indium zinc oxide (amorphous, 1 In per 3 Zn), Zn atom (bonded to 3 O; 3.94 Å from the defect) at an O vacancy holding one H (charge +1; as H on metal; the missing O was bonded to 1 In and 3 Zn; nearest metals Zn at 1.8 Å, In at 2.1 Å, Zn at 2.5 Å, Zn at 2.6 Å and Zn at 2.9 Å) by r²SCAN (remark: such values missed their lab check; a learned potential made the glass) -> C_Q(⁶⁷Zn) 47.5 MHz, quadrupolar asymmetry parameter η$_Q$ 0.67
non-crystalline In–Ga–Zn oxide with [In]:[Ga]:[Zn] = 1:2:1, Zn atom (bonded to 4 O; 1.90 Å from the defect) at an O vacancy holding one H (charge +1; as H on metal; the missing O was bonded to 1 In and 2 Zn; nearest metals Zn at 1.9 Å, In at 1.9 Å, Zn at 1.9 Å, Ga at 3.5 Å and Ga at 3.7 Å) by LAK on r²SCAN geometries (remark: such values missed their lab check; a learned potential made the glass; includes a lasting rearrangement of the glass) -> C_Q(⁶⁷Zn) -26.7 MHz
amorphous In-Zn oxide (In:Zn = 1:5), Zn atom (bonded to 4 O at 1.92 to 2.11 Å), defect-free, quenched sample 4 by r²SCAN (remark: such values missed their lab check; a learned potential made the glass; the sign means little, as η is near 1) -> C_Q(⁶⁷Zn) 20.4 MHz, quadrupolar asymmetry parameter η$_Q$ 0.98
amorphous InGaZnO$_4$ (a-InGaZnO$_4$), Zn atom (bonded to 5 O; 3.39 Å from the defect) at an O vacancy (charge +2; the missing O was bonded to 1 In and 2 Zn; nearest metals Zn at 2.0 Å, In at 2.2 Å, Zn at 2.4 Å, Ga at 2.7 Å and Ga at 2.7 Å) by r²SCAN (remark: such values missed their lab check; a learned potential made the glass) -> C_Q(⁶⁷Zn) 19.6 MHz, quadrupolar asymmetry parameter η$_Q$ 0.16
amorphous In-Ga-Zn oxide (In:Ga:Zn = 1:3:6), Zn atom (bonded to 4 O; 2.55 Å from the defect) at interstitial H (charge -1; as a hydroxyl; nearest metals Zn at 2.4 Å, Ga at 2.4 Å, Zn at 2.5 Å, Zn at 2.6 Å and Ga at 2.6 Å) by LAK on r²SCAN geometries (remark: such values missed their lab check; a learned potential made the glass; metals trap two of the electrons, and in HSE06 such forms are almost never as stable as charge +1; includes a lasting rearrangement of the glass) -> C_Q(⁶⁷Zn) -14.8 MHz
gallium zinc oxide (amorphous, 1 Ga per 2 Zn), Zn atom (bonded to 4 O; 3.56 Å from the defect) at an O vacancy (charge +2; the missing O was bonded to 1 Ga and 3 Zn; nearest metals Ga at 1.8 Å, Zn at 2.2 Å, Zn at 2.3 Å, Zn at 2.3 Å and Zn at 3.1 Å) by HSE06 on r²SCAN geometries (remark: such values missed their lab check; a learned potential made the glass) -> C_Q(⁶⁷Zn) 39.0 MHz
indium zinc oxide (amorphous, 1 In per 1 Zn), Zn atom (bonded to 4 O; 2.72 Å from the defect) at an O vacancy with one H 3.6 Å away (charge -1; as H on metal; the missing O was bonded to 1 In and 3 Zn; the metals nearest to the vacant site are In at 2.0 Å, Zn at 2.1 Å, In at 2.4 Å, In at 2.6 Å and Zn at 3.1 Å) by r²SCAN (remark: such values missed their lab check; a learned potential made the glass; it may ionize in a larger cell; metals trap two of the electrons, and in HSE06 such forms are almost never as stable as charge +1) -> C_Q(⁶⁷Zn) 18.6 MHz, quadrupolar asymmetry parameter η$_Q$ 0.55
gallium zinc oxide (amorphous, 1 Ga per 5 Zn), Zn atom (bonded to 3 O at 1.80 to 2.03 Å), melt-quench model no. 3, without defects by r²SCAN (remark: such values missed their lab check; a learned potential made the glass; the sign means little, as η is near 1) -> C_Q(⁶⁷Zn) -47.5 MHz, quadrupolar asymmetry parameter η$_Q$ 0.99